Computed values

When the aqueous cleavage of the Al-O bond of Al(OH)2(H2O)-OSi(OH)3 (a cluster model of a silicate of Al) by oxalic acid (3 additional explicit water molecules, 1 M etchant, pathway in which the metal first binds the incoming group) is calculated with ωB97M-V/C-PCM//B3LYP-D4 (remark: this method missed its lab check; includes the metal's uptake of water; the metal may hold too few waters; forms with a further bridge, which can be much lower, were left out), the Gibbs free energy change from the separated reactants to the product complex at 25 °C is -62.5 kJ/mol.